| compound | symmetry | case | theory | remark | substitution energy E_sub [eV] |
|---|---|---|---|---|---|
| 1T-VS2 | P-3m1, trigonal | C(S), substitution level 1/18 | LDA | doubtful: it includes the strain energy of another functional's geometry | 3.5 |